First-principles data

Se1 Te1 W1, atomically thin sheet, two layers, turned 180°, Se over W; rVV10; theoretical smallest direct gap 0.741 eV
bismuth telluride, atomically thin sheet, two layers, turned 180°, Te over Te; HSE06 hybrid DFT; theoretical smallest direct gap 1.359 eV
ordered GaSe₀.₅S₀.₅, atomically thin sheet, two layers, parallel, S over Ga; HSE06@PBE; theoretical smallest direct gap 2.558 eV
ordered In₀.₅Ga₀.₅S, atomically thin sheet, two layers, turned 180°, S over a hollow; HSE06 hybrid DFT; theoretical smallest direct gap 2.400 eV
indium monoselenide, atomically thin sheet, two layers, turned 180°, Se over a hollow; HSEsol; theoretical smallest direct gap 1.699 eV
S1 Te1 W1, atomically thin sheet, two layers, parallel, S over Te; HSE06 hybrid DFT; theoretical smallest direct gap 0.811 eV
germanium carbide, atomically thin sheet, two layers, parallel, C over a hollow; HSE06 hybrid DFT; theoretical smallest direct gap 2.448 eV
bismuth selenide, atomically thin sheet, two layers, turned 180°, Se over Se; PBE+D3(BJ); theoretical smallest direct gap 0.795 eV
BN, sheet, two layers, parallel, N over B; DFT-LDA; theoretical smallest direct gap 4.365 eV
S1 Sb2 Se1 Te1, atomically thin sheet, two layers, turned 180°, Te over Sb; HSE03; theoretical smallest direct gap 0.566 eV
Pt1 S1 Se1, atomically thin sheet, two layers, parallel, Se over Pt; PBE+D3(BJ); theoretical smallest direct gap 1.146 eV
As1 Br1 Zr1, atomically thin sheet, two layers, turned 180°, As over As; DFT-LDA; theoretical smallest direct gap 0.913 eV
Bi1 S3 Sb1, atomically thin sheet, two layers, turned 180°, S over S; HSEsol; theoretical smallest direct gap 1.337 eV
Bi1 Sb1 Se1 Te2, atomically thin sheet, two layers, turned 180°, Te over Te; HSE06 hybrid DFT; theoretical smallest direct gap 1.090 eV
indium monosulfide, atomically thin sheet, two layers, turned 180°, S over a hollow; HSE06 hybrid DFT; theoretical smallest direct gap 2.222 eV
S1 Se1 W1, atomically thin sheet, two layers, turned 180°, S over Se; HSE06@PBE; theoretical smallest direct gap 1.690 eV
germanium selenide, atomically thin sheet, two layers, turned 180°, Ge over a hollow; PBE+SOC; theoretical smallest direct gap 1.689 eV
platinum diselenide, atomically thin sheet, two layers, parallel, Se over a deeper Se; HSEsol; theoretical smallest direct gap 1.276 eV
ZrSSe, sheet, two layers, turned 180°, S over Se; PBE+D3(BJ); theoretical smallest direct gap 1.128 eV
Sb1 Sc1 Se2 Te1, atomically thin sheet; PBE+D3(BJ); theoretical smallest direct gap 0.609 eV
MoSe2, sheet, two layers, turned 180°, Se over Mo; PBE+SOC; theoretical smallest direct gap 1.455 eV
molybdenum ditelluride, atomically thin sheet, two layers, turned 180°, Te over a hollow; rev-vdW-DF2; theoretical smallest direct gap 1.071 eV
Mo1 Se1 Te1, atomically thin sheet, two layers, parallel, Te over Mo; DFT-LDA; theoretical smallest direct gap 0.775 eV
tungsten dioxide, atomically thin sheet, two layers, turned 180°, O over W; PBE0@PBE; theoretical smallest direct gap 3.136 eV
Ga1 In1 S1 Se1, atomically thin sheet; HSE06+D3(BJ); theoretical smallest direct gap 2.887 eV
PtSeTe, sheet; DFT-LDA; theoretical smallest direct gap 1.215 eV
As1 Br1 Zn2, atomically thin sheet, two layers, turned 180°, Br over Br; HSEsol; theoretical smallest direct gap 0.530 eV
tungsten disulfide, atomically thin sheet, two layers, turned 180°, S over S; revPBE; theoretical smallest direct gap 1.934 eV
tungsten diselenide, atomically thin sheet, two layers, turned 180°, Se over W; HSE06@PBE; theoretical smallest direct gap 2.224 eV
indium monotelluride, atomically thin sheet, two layers, turned 180°, Te over In; HSE06@PBE; theoretical smallest direct gap 1.683 eV
Ga1 In1 Se1 Te1, atomically thin sheet, two layers, turned 180°, Se over Te; HSE06@PBE; theoretical smallest direct gap 0.705 eV
BiSbTe3, sheet, two layers, turned 180°, Te over a deeper Te; HSE06 hybrid DFT; theoretical smallest direct gap 0.821 eV